When La4Pd2ThTe8 in P2 is calculated with G0W0 with spin-orbit coupling, the calculated VBM–CBM gap is 1.48 eV. When the (001) surface of KBa4O4 in I4/m is calculated with r²SCAN, the surface energy per unit area is 0.29 J m-2. We ran r²SCAN on hexagonal aluminum oxide Al12O17 in P6_3/mmc and found that its mass per unit volume is 3.20 g/cm³, its E_hull (compound itself excluded from the hull) is 127 meV atom⁻¹ and its cohesive energy per atom is 6.26 eV/atom. When an O interstitial defect (O_{i}) in orthorhombic niobium boride NbB in Pnma is calculated with r²SCAN (remark: sensitive to the k-mesh), the binding energy of a single interstitial O atom is 0.12 eV. We ran r²SCAN on the (110) face of tetragonal BeZnSi2As4 in I-4 and found that its surface energy per unit area is 0.87 J m-2. When cubic sodium indium telluride Na3InTe2 in Pn-3m is calculated with r2SCAN+rVV10, the calculated VBM–CBM gap is 0.00 eV. When orthorhombic Li2TiTeO6 in Pnn2 is calculated with r²SCAN, the ΔEf is -2.19 eV/atom. We ran r2SCAN+rVV10 on a neutral Sn vacancy in PbSnTe2 in R-3m and found that its total magnetic moment change ΔM upon vacancy formation is 0.00 μ_B. When trigonal InGeAsO6 in P-31c is calculated with r2SCAN+rVV10, averaged at 300 K, the ⟨mh*⟩ is 4.90 m_0. We ran r²SCAN on the (010) face of orthorhombic KNaLa2Ag(BO3)3 in Ima2 and found that its O adsorption energy (r2SCAN) is 2.92 eV. When monoclinic mercury cadmium niobium oxide HgCd3Nb4O14 in C2 is calculated with r²SCAN, the ΔEf is -2.27 eV/atom. We ran r²SCAN on the (11-1) face of monoclinic Ag4FeIr3(SO4)8 in C2/m and found that its surface energy per unit area is 0.55 J m-2. We ran PBEsol on Mg2Hf3 in P-3m1 and found that its bulk modulus K is 73 GPa. We ran r²SCAN on RbTl3V2O7 in P3m1 and found that its mass per unit volume is 6.22 g/cm³, its E_hull (compound itself excluded from the hull) is 47 meV atom⁻¹ and its cohesive energy per atom is 4.76 eV/atom. We ran r²SCAN on MgCdTe2 in P-4m2 and found that its ΔEf is -0.81 eV/atom. When rhombohedral lutetium sulfide Lu2S3 in R-3m is calculated with r2SCAN+D4, the G is 19 GPa and the Young's modulus (Y) is 48 GPa. We ran r²SCAN on the (01-12) face of rhombohedral KTh2(PO4)3 in R-3c and found that its surface energy per unit area is 0.57 J m-2. We ran r2SCAN+rVV10 on trigonal lead tin niobium sulfide PbSnNb2S4 in P-3m1 and found that its average volume per atom is 21.3 Å³ per atom. When the (112) face of tetragonal intermetallic V3Re4Al in I4/mmm is calculated with r²SCAN, the surface energy per unit area is 3.40 J m-2. We ran PBEsol on tetragonal intermetallic ScWMo2 in P4/nmm and found that its ΔEf is 0.00 eV/atom. We ran r²SCAN on LuMnP in Pnma and found that its mass per unit volume is 8.73 g/cm³, its E_hull (compound itself excluded from the hull) is 152 meV atom⁻¹, its cohesive energy per atom is 4.69 eV/atom and its N(EF) is 0.21 per eV per atom. We ran r²SCAN on CaMgS2 in R-3m and found that its mass per unit volume is 2.63 g/cm³, its E_hull (compound itself excluded from the hull) is 28 meV atom⁻¹ and its cohesive energy per atom is 4.47 eV/atom. We ran r²SCAN on orthorhombic intermetallic Zr5TaNi6 in Amm2 and found that its root-mean-square Fermi speed ⟨v_F²⟩^(1/2) is 2.99 10⁵ m/s, its plasma energy along the a direction is 2.83 eV, its intraband plasma frequency for b-axis polarisation is 3.12 eV and its c-axis plasma energy ħω_p is 2.58 eV. We ran RPA, on RPBE's structures on the (001) surface of SrIr4Al2Si2 in P4/mmm (sites: 2) and found that its RPA adsorption energy of CO is -0.49 eV. We ran r2SCAN+U on the (112) face of tetragonal bismuth nickel oxide Bi2NiO4 in P4/ncc (no spin) and found that its surface energy per unit area is 0.66 J m-2. We ran DD-r2SCANH with spin-orbit coupling on AgAlO2 in Pna21 and found that its calculated VBM–CBM gap is 3.48 eV. As measured, it has a band gap of 2.95 eV (orthorhombic β). We ran r²SCAN on cubic ordered ScTe0.5Se0.5 in Fd-3m and found that its ΔEf is -1.55 eV/atom. When cubic intermetallic NaPd3 in Pm-3m is calculated with r²SCAN, the ΔEf is -0.01 eV/atom. We ran r²SCAN on orthorhombic yttrium gallium sulfide Y3GaS2 in Immm and found that its magnetic moment is 0.00 μ_B/atom. When orthorhombic sodium cadmium indium bromide NaCdInBr4 in Pnma is calculated with r²SCAN, the average volume per atom is 30.2 Å³ per atom. When the (001) face of tetragonal titanium copper hydride TiCuH in P4/nmm (slab: large) is calculated with RPBE, the hydrogen adsorption energy calculated with the RPBE functional is -0.33 eV. When the (10-1) face of monoclinic zirconium nickel arsenide Zr7Ni4As8 in Pm (no spin) is calculated with r²SCAN, the surface energy per unit area is 1.13 J m-2.